cubic ReRa₂NaO₆ in Fm3̄m, No. 225 | GGA-PBEsol (remark: doubtful) | orientationally averaged effective hole mass (harmonic average): 4.419 m_e
rhombohedral Al₂YLaO₆ in R32, No. 155 | r²SCAN (remark: doubtful) | orientationally averaged effective hole mass (harmonic average): 1.040 m_e
trigonal CdPb₅SeTe₅ in P3m1, No. 156, on the lattice of Pb5ZnSeTe5 | LAK | orientationally averaged effective hole mass (harmonic average): 0.316 m_e
orthorhombic Zn₈SeTe₇ in Pmm2, No. 25 | BEEF-vdW | orientationally averaged effective hole mass (harmonic average): 0.215 m_e | 50th-percentile optical transition energy: 4.465 eV
monoclinic InAg₃P₂O₈ in C2/m, No. 12, +1.5% biaxial strain in the (001) plane | DFT-LDA | orientationally averaged effective hole mass (harmonic average): 2.333 m_e
trigonal W₂Mo₂S₇Te in P3m1, No. 156 | GFN1-xTB (tight binding) | orientationally averaged effective hole mass (harmonic average): 0.923 m_e
orthorhombic carbon monoxide in Pnma, No. 62, at 0.5 GPa | HSE06+D3 (remark: doubtful) | orientationally averaged effective hole mass (harmonic average): 4.541 m_e
C12H10I2ZnN2O4 in P-1 | r2SCAN+D3(BJ) | orientationally averaged effective hole mass (harmonic average): 0.737 m_e
tetragonal WTiRb₂N₄ in I4̄, No. 82 | r2SCAN+SOC | orientationally averaged effective hole mass (harmonic average): 0.708 m_e
monoclinic cadmium metasilicate | r²SCAN (remark: doubtful) | orientationally averaged effective hole mass (harmonic average): 3.633 m_e
rhombohedral Zn₂Hg₂PbSe₅ in R3m, No. 160 | r²SCAN (remark: doubtful: the gap is so narrow that the bands may be inverted) | orientationally averaged effective hole mass (harmonic average): 0.145 m_e
BaMg2P2O8 in P-3, -3% biaxial strain in the (0001) plane, other dimensions held | r²SCAN (remark: doubtful) | orientationally averaged effective hole mass (harmonic average): 7.507 m_e
tI16-B₂CO | AM05 | orientationally averaged effective hole mass (harmonic average): 0.681 m_e
trigonal Cd₆Hg₂S₇Se in P3m1, No. 156 | SCAN+rVV10 | orientationally averaged effective hole mass (harmonic average): 0.318 m_e
rhombohedral Al₄AgCu₃O₈ in R3̄m, No. 166 | AM05 (remark: doubtful) | orientationally averaged effective hole mass (harmonic average): 1.064 m_e
triclinic C₁₄H₁₄NiO₁₆ in P1̄, No. 2 | r²SCAN (remark: doubtful) | orientationally averaged effective hole mass (harmonic average): 8.033 m_e
monoclinic CF₂OS in P2₁/c, No. 14, -0.75% biaxial strain in the (010) plane | r2SCAN+D3(BJ) (remark: doubtful) | orientationally averaged effective hole mass (harmonic average): 3.397 m_e
trigonal SnLaTe₃ in P3̄1m, No. 162 | MGGAC | orientationally averaged effective hole mass (harmonic average): 0.862 m_e
cubic VTlN₂ in Fd3̄m, No. 227 | DFT-LDA (remark: doubtful) | orientationally averaged effective hole mass (harmonic average): 0.274 m_e
hexagonal PtSSe in P6₃mc, No. 186, on the lattice of HfSSe | rev-vdW-DF2 | orientationally averaged effective hole mass (harmonic average): 1.569 m_e | c11: 122.8 GPa | c12: 32.32 GPa | c13: 0.30 GPa | c33: -1.67 GPa
hexagonal cadmium sulfide in P6₃mc, No. 186 | GGA-PBEsol | orientationally averaged effective hole mass (harmonic average): 0.288 m_e; vs experimental value: CdS (wurtzite, zincblende): hole mass = 0.8 m_e (300 K)
huntite-type Al₃YB₄O₁₂, at 8 GPa | HSE (remark: doubtful) | orientationally averaged effective hole mass (harmonic average): 6.080 m_e
triclinic C₁₄H₁₂Br₄ in P1̄, No. 2, at 1 GPa | r2SCAN+D3(BJ) | orientationally averaged effective hole mass (harmonic average): 1.453 m_e
Sr3In2O6 in I4/mmm, +0.75% biaxial strain in the (001) plane | r²SCAN | orientationally averaged effective hole mass (harmonic average): 0.878 m_e | E_strained − E_unstrained: 1.194 meV atom⁻¹ | ⟨σ∥⟩ (tension positive): 1.812 GPa